{"compound": "Ni3Cu", "space_group": "No. 139", "method": "PBEsol+DMFT", "largest long-lived d-shell local moment in the paramagnetic state [μ_B]": 0.304, "largest instantaneous d-shell magnetic moment [μ_B]": 1.019, "quasiparticle mass enhancement 1/Z": 2.223}
{"compound": "BNH5Br", "space_group": "Cmc21", "method": "HSE06+D3", "computed Eg [eV]": 6.45}
{"compound": "Ge7Si", "space_group": "No. 115", "method": "DFT-PBEsol", "remark": "without LO-TO splitting", "highest optical phonon frequency at Γ [1/cm]": 392}
{"compound": "Cu4Cd2HfSnS8", "space_group": "No. 38", "system": "-0.8% uniaxial strain along [100]", "method": "hybrid DFT (HSE06)", "distance from hafnium to the furthest atom in its first coordination sphere [Å]": 2.398, "average lateral strain [%]": 0.279}
{"compound": "La4GeZrO10", "space_group": "No. 38", "method": "rSCAN", "harmonic mean of the directional hole effective masses [m0]": 3.339}
{"compound": "Ca3Cd2AsP3", "space_group": "No. 8", "method": "PET-OMAD-S (machine-learned potential)", "ΔHf [eV/atom]": -0.80}
{"compound": "HfMnCoPt", "space_group": "Pmmm", "system": "on the lattice of VMnCoPt", "method": "DFT (LDA)", "average DOS within approximately ±0.2 eV of the Fermi level [states/eV per atom]": 0.843, "avg. Fermi velocity vF [10⁵ m/s]": 3.932, "spin polarization ratio near the Fermi energy [%]": -16.97, "highest spin magnetic moment among all atomic sites [μ_B]": 1.484, "magnetocrystalline anisotropy energy (positive for an easy axis) [meV atom⁻¹]": -0.154, "magnetocrystalline anisotropy energy per unit volume (positive values favor an easy axis) [MJ/m³]": -2.097}
{"compound": "Ti2TaIr", "space_group": "No. 131", "method": "BEEF-vdW", "average DOS within approximately ±0.2 eV of the Fermi level [states/eV per atom]": 1.090, "E − E(Ama2) [meV atom⁻¹]": 3.40}
{"compound": "WMoPt2", "space_group": "No. 65", "method": "DFT-PBEsol", "ΔHf [eV/atom]": -0.25}
{"compound": "VRhAu", "space_group": "No. 107", "system": "on the lattice of NbRhAu", "method": "N12", "average DOS within approximately ±0.2 eV of the Fermi level [states/eV per atom]": 0.976, "avg. Fermi velocity vF [10⁵ m/s]": 2.183, "spin polarization ratio near the Fermi energy [%]": 1.31, "highest spin magnetic moment among all atomic sites [μ_B]": 0.137}
{"compound": "Ag9Cu", "space_group": "No. 83", "method": "GFN1-xTB (tight binding)", "volume per atom [Å^3/atom]": 18.4}
{"compound": "Hf3TiP4", "space_group": "P3m1", "method": "MACE-MPA-0 (machine-learned potential)", "volume per atom [Å^3/atom]": 17.3}